DFT results

band alignment (HSE06, as a correction to r²SCAN+rVV10) predicts that the (110) facet of magnesium monosulfide (MgS) in F-43m has a margin for making hydrogen at pH 7 by HSE06 of 1.53 eV, a margin for making oxygen at pH 7 by HSE06 of 1.97 eV and a limiting margin for splitting neutral water by HSE06 at the most stable face of 1.53 eV.

band alignment (HSE06, as a correction to r²SCAN+rVV10) gives the (010) surface of Cu2CdGeTe3S in Cm (remark: a learned potential puts a cut that couldn't be used 0.15 J/m² lower) a margin for making hydrogen at pH 7 by HSE06 of -0.42 eV and a margin for making oxygen at pH 7 by HSE06 of 0.09 eV.

band alignment (HSE06, as a correction to r²SCAN+rVV10) gives the (110) facet of B3 magnesium telluride a margin for making hydrogen at pH 7 by HSE06 of 0.99 eV, a margin for making oxygen at pH 7 by HSE06 of 1.11 eV and a limiting margin for splitting neutral water by HSE06 at the most stable face of 0.99 eV.

band alignment (HSE06, as a correction to r²SCAN+rVV10) predicts that the (010) facet of ZnGaAsS in Pca2<sub>1</sub> (against: water) has a margin for making hydrogen at pH 7 by HSE06 of 0.89 eV, a margin for making oxygen at pH 7 by HSE06 of 0.37 eV and a limiting margin for splitting neutral water by HSE06 at the most stable face of 0.37 eV.

band alignment (HSE06, as a correction to r²SCAN+rVV10) gives the (010) facet of stibioclaudetite (SbAsO<sub>3</sub>) a margin for making hydrogen at pH 7 by HSE06 of 2.28 eV, a margin for making oxygen at pH 7 by HSE06 of 0.96 eV and a limiting margin for splitting neutral water by HSE06 at the most stable face of 0.96 eV.

band alignment (HSE06, as a correction to r²SCAN+rVV10) gives the (110) facet of chalcopyrite silver selenogallate (atoms: as cut, against: water) a margin for making hydrogen at pH 7 by HSE06 of -0.16 eV, a margin for making oxygen at pH 7 by HSE06 of 0.36 eV and a limiting margin for splitting neutral water by HSE06 of -0.16 eV.

band alignment (HSE06, as a correction to r²SCAN+rVV10) predicts that the (110) facet of Zn<sub>2</sub>SnSiP<sub>4</sub> in I-4 has a margin for making hydrogen at pH 7 by HSE06 of 0.18 eV, a margin for making oxygen at pH 7 by HSE06 of 0.52 eV and a limiting margin for splitting neutral water by HSE06 at the most stable face of 0.18 eV.

band alignment (HSE06, as a correction to r²SCAN+rVV10) predicts that the (100) facet of PdAsS in Pbcn has a margin for making hydrogen at pH 7 by HSE06 of -0.60 eV, a margin for making oxygen at pH 7 by HSE06 of 0.86 eV and a limiting margin for splitting neutral water by HSE06 at the most stable face of -0.60 eV.

band alignment (HSE06, as a correction to r²SCAN+rVV10) predicts that the (110) facet of gamma-copper monobromide in F-43m has a margin for making hydrogen at pH 7 by HSE06 of 0.03 eV, a margin for making oxygen at pH 7 by HSE06 of 0.96 eV and a limiting margin for splitting neutral water by HSE06 at the most stable face of 0.03 eV.

band alignment (HSE06, as a correction to r²SCAN+rVV10) gives the (100) facet of Li<sub>2</sub>SrGeTe<sub>4</sub> in I-42m (remark: about 1.1 eV more on a face of like energy) a margin for making hydrogen at pH 7 by HSE06 of -1.12 eV.

band alignment (HSE06, as a correction to r²SCAN+rVV10) gives the (130) facet of Ca<sub>2</sub>CdP<sub>2</sub> in Cmc2<sub>1</sub> a margin for making hydrogen at pH 7 by HSE06 of 2.38 eV, a margin for making oxygen at pH 7 by HSE06 of -1.63 eV and a limiting margin for splitting neutral water by HSE06 at the most stable face of -1.63 eV.

band alignment (HSE06, as a correction to r²SCAN+rVV10) gives the (110) facet of Sr<sub>2</sub>CaTi<sub>3</sub>O<sub>9</sub> in P4/mmm (atoms: as cut, against: water) a margin for making hydrogen at pH 7 by HSE06 of -1.52 eV, a margin for making oxygen at pH 7 by HSE06 of 3.66 eV and a limiting margin for splitting neutral water by HSE06 of -1.52 eV.

band alignment (HSE06, as a correction to r²SCAN+rVV10) predicts that the (001) surface of BaCdS2 in Pnma (remark: about 1.6 eV more on a face of like energy) has a margin for making hydrogen at pH 7 by HSE06 of 0.21 eV.

band alignment (HSE06, as a correction to r²SCAN+rVV10) gives the (100) surface of LiBeN in P21/c (against: water) a margin for making hydrogen at pH 7 by HSE06 of 3.85 eV, a margin for making oxygen at pH 7 by HSE06 of -1.19 eV and a limiting margin for splitting neutral water by HSE06 of -1.19 eV.

band alignment (HSE06, as a correction to r²SCAN+rVV10) predicts that the (11-20) surface of CaP in P-62m (remark: from the mean of two faces 0.5 eV apart) has a margin for making hydrogen at pH 7 by HSE06 of 3.18 eV, a margin for making oxygen at pH 7 by HSE06 of -3.38 eV and a limiting margin for splitting neutral water by HSE06 at the most stable face of -3.38 eV.

band alignment (HSE06, as a correction to r²SCAN+rVV10) predicts that the (110) facet of Ga<sub>4</sub>SnSb<sub>2</sub>Te in I-42m has a margin for making hydrogen at pH 7 by HSE06 of 0.04 eV, a margin for making oxygen at pH 7 by HSE06 of -0.50 eV and a limiting margin for splitting neutral water by HSE06 at the most stable face of -0.50 eV.

band alignment (HSE06, as a correction to r²SCAN+rVV10) predicts that the (11-20) facet of K<sub>2</sub>TiTeO<sub>6</sub> in R3 (remark: a learned potential puts a cut that couldn't be used 0.24 J/m² lower) has a margin for making hydrogen at pH 7 by HSE06 of 0.63 eV, a margin for making oxygen at pH 7 by HSE06 of 2.32 eV and a limiting margin for splitting neutral water by HSE06 at the most stable face of 0.63 eV.

band alignment (HSE06, as a correction to r²SCAN+rVV10) gives the (100) facet of Hg<sub>4</sub>BeSe<sub>5</sub> in I-4 a margin for making hydrogen at pH 7 by HSE06 of -0.93 eV, a margin for making oxygen at pH 7 by HSE06 of 0.32 eV and a limiting margin for splitting neutral water by HSE06 at the most stable face of -0.93 eV.

band alignment (HSE06, as a correction to r²SCAN+rVV10) gives the (10-1) facet of K<sub>2</sub>NaBP<sub>2</sub> in C2/m (remark: about 0.6 eV more on a face of like energy) a margin for making hydrogen at pH 7 by HSE06 of 3.11 eV.

band alignment (HSE06, as a correction to r²SCAN+rVV10) predicts that the (11-20) facet of layered lithium niobite (atoms: as cut, against: water) has a margin for making hydrogen at pH 7 by HSE06 of 3.09 eV, a margin for making oxygen at pH 7 by HSE06 of -1.90 eV and a limiting margin for splitting neutral water by HSE06 of -1.90 eV.

band alignment (HSE06, as a correction to r²SCAN+rVV10) gives the (001) facet of ZrOTe in P4/nmm a margin for making hydrogen at pH 7 by HSE06 of -0.24 eV, a margin for making oxygen at pH 7 by HSE06 of 0.18 eV and a limiting margin for splitting neutral water by HSE06 at the most stable face of -0.24 eV.

band alignment (HSE06, as a correction to r²SCAN+rVV10) predicts that the (110) facet of CuCdGaS<sub>3</sub> in P-4 (against: water) has a margin for making hydrogen at pH 7 by HSE06 of -0.13 eV, a margin for making oxygen at pH 7 by HSE06 of 0.77 eV and a limiting margin for splitting neutral water by HSE06 at the most stable face of -0.13 eV.

band alignment (HSE06, as a correction to r²SCAN+rVV10) predicts that the (0001) facet of cadmium metagermanate ilmenite in R-3 has a margin for making hydrogen at pH 7 by HSE06 of 1.00 eV, a margin for making oxygen at pH 7 by HSE06 of 1.21 eV and a limiting margin for splitting neutral water by HSE06 at the most stable face of 1.00 eV.

band alignment (HSE06, as a correction to r²SCAN+rVV10) predicts that the (0001) facet of silicon monoarsenide (SiAs) in P6<sub>3</sub>/mmc (against: water) has a margin for making hydrogen at pH 7 by HSE06 of -0.06 eV, a margin for making oxygen at pH 7 by HSE06 of -0.21 eV and a limiting margin for splitting neutral water by HSE06 at the most stable face of -0.21 eV.